{"formula": "Si(001)-(2×1) with all other surface sites capped by Cl", "case": "reaction C2H2(g) → C2H2* (addition to dangling bonds; one C atom bonds to each site) at the two atoms of one dimer (bare Ge and bare Ge), surface supercell of 2.36 nm²", "xc": "r2SCAN+rVV10", "shorter of the two new C-Ge bond distances in the product [Å]": 1.97, "final-state C–Ge bond length (longer of the two bonds formed) [Å]": 1.97}